interstitial H in amorphous In-Ga-Sn-Zn oxide (In:Ga:Sn:Zn = 2:1:1:2), mean across sites, E_F at CBM, reservoir ½H₂ | HSE06 (relaxed in HSE06) (remark: a learned potential made the glass; not checked against measurements) | formation energy (charge +1) -0.86 eV | formation energy (charge -1, counting only the hydride at -1) 1.23 eV
Ni(acac) adsorbed on Al-terminated NiAl(100), acac: acetylacetonate | optB88-vdW//rev-vdW-DF2 (remark: the same calculation in rev-vdW-DF2 missed its lab check) | formation energy (against Ni(s), CH4(g), H2O(g) and H2(g)) 1.61 eV
interstitial H near the HfO₂/Si(001) interface, 0.8 Å into the amorphous HfO2 from interface 2, the lower (001) face of Si against HfO2, bonded to 1 O at charge +1, bonded to 2 Hf at charge -1, Fermi level at the VBM of Si, against H2 molecules | r2SCAN (remark: one site in one model; not checked against measurements) | formation energy (charge +1) -0.34 eV
SiH2CH3 adsorbed on Si-terminated Mo3Si(110) precovered with 7.4 CH3 per nm², 1.35 nm² cell | r2SCAN+rVV10//rev-vdW-DF2 (remark: the same calculation in rev-vdW-DF2 missed its lab check on clean surfaces; the layer has a lower arrangement that the search missed) | formation energy (against CH4(g), SiH4(g) and H2(g)) -0.30 eV | change in adsorption energy from the clean surface (positive if weaker) 0.90 eV
MeCp adsorbed on Ir(100) | optB88-vdW//rev-vdW-DF2 (remark: the same calculation in rev-vdW-DF2 missed its lab check) | formation energy (against CH4(g) and H2(g)) 3.42 eV
interstitial O₂ molecule in a-InGaZnO of composition In:Ga:Zn = 5:1:3, at a site beside a void where it rests at charge 0 as a triplet O2 molecule, with O bonded to Zn at 2.18 Å, Zn at 2.28 Å, and O bonded to In at 2.60 Å, Fermi level at the conduction band minimum, against O2 gas | DD-PBE0 (remark: a learned potential made the glass; not checked against measurements, and a related check on crystals missed; without dispersion; one site in one model) | formation energy (charge -1) 0.15 eV | formation energy (charge -2) -0.37 eV
SiH₃ on Ni-terminated δ-Ni₂Si(100) (b < a < c setting) with 2.9 CH₂CHCH₂ nm⁻² preadsorbed, supercell area of 1.05 nm² | optB88-vdW//rev-vdW-DF2 (remark: the same calculation in rev-vdW-DF2 missed its lab check on clean surfaces; the layer rearranges into a higher form than its reference, and a lower one may exist) | formation energy (against SiH4(g) and H2(g)) -1.02 eV | change in adsorption energy from the clean surface (positive if weaker) 0.62 eV
chlorine-on-oxygen substitutional defect in InGaZnO₄ (amorphous), E_F = E_C, μ = ½E(Cl₂) and ½E(O₂), site with original d(O–Ga) = 1.86 Å, d(O–Zn) = 1.97 Å, d(O–In) = 2.21 Å | HSE06 (remark: a learned potential made the glass; not checked against measurements; one site in one model; includes a lasting rearrangement of the glass) | formation energy (charge +1) 1.98 eV
CHCN adsorbed on Co/Si-terminated CoSi2(110) | RPBE//rev-vdW-DF2 (remark: the same calculation in rev-vdW-DF2 missed its lab check) | formation energy (against CH4(g), NH3(g) and H2(g)) 4.10 eV
SiH₂Cl on NiSi(111) (Ni/Si termination) precovered by N,N′-dimethylacetamidinate at 1.9 per nm², 1.54 nm² cell, Me-amd: N,N'-dimethylacetamidinate | optB88-vdW//rev-vdW-DF2 (remark: the same calculation in rev-vdW-DF2 missed its lab check on clean surfaces; the layer rearranges into a higher form than its reference, and a lower one may exist; the search may have missed a lower arrangement of the layer) | formation energy (against SiH4(g), HCl(g) and H2(g)) -1.85 eV
interstitial O in amorphous In-Zn oxide (In:Zn = 1:5), at a site where it rests at charge 0 as a peroxide ion, with O bonded to In at 2.16 Å, In at 2.21 Å, and O bonded to Zn at 1.97 Å, Zn at 2.00 Å, Fermi level at the conduction band minimum, against ½O2 | HSE06 (relaxed in HSE06) (remark: a learned potential made the glass; not checked against measurements, and a related check on crystals missed; one site in one model; includes a lasting rearrangement of the glass) | formation energy (charge -2) -1.19 eV
interstitial O near the monoclinic HfO₂(001)/amorphous SiO₂ interface, 2.3 Å into the monoclinic HfO2 from interface 2, bonded to 3 Hf at charge 0, bonded to 3 Hf at charge -2, Fermi level at the VBM of monoclinic HfO2, against O2 molecules | HISS (remark: one site in one model; the defect moves or rebonds away from this site; its depth differs with its charge; not checked against measurements) | formation energy (charge -2) 6.39 eV
O vacancy in the vicinity of the a-SiO₂/a-La₂O₃ interface, at a depth of 1.6 Å in amorphous SiO₂ from interface 1, 2-fold coordinated by Si, E_F = E_VBM of a-La₂O₃, relative to molecular O₂ | r2SCAN (remark: one site in one model; a nearby site is lower; a lower state of another sort isn't counted; not checked against measurements) | formation energy (charge +1) 5.59 eV
SiHCl₂ adsorbate on Co/Si-terminated CoSi(100) with a preadsorbed iPr-amd density of 1.3 nm⁻², 1.56 nm² cell, iPr-amd: N,N'-diisopropylacetamidinate | RPBE//rev-vdW-DF2 (remark: the same calculation in rev-vdW-DF2 missed its lab check on clean surfaces) | formation energy (against HCl(g), SiH4(g) and H2(g)) -1.85 eV
NH₂ on acac-precovered Mo(321) (1.8 acac/nm²), 1.67 nm² cell, acac: acetylacetonate | RPBE//rev-vdW-DF2 (remark: the same calculation in rev-vdW-DF2 missed its lab check on clean surfaces; the layer has a lower arrangement that the search missed) | formation energy (against NH3(g) and H2(g)) -1.12 eV
cyclo[CCHCHCHCH]* on Si/Ti-terminated Ti₅Si₃(0001) | rev-vdW-DF2 (remark: this method missed its lab check; the program warned about an electronic state) | formation energy (against CH4(g) and H2(g)) 4.15 eV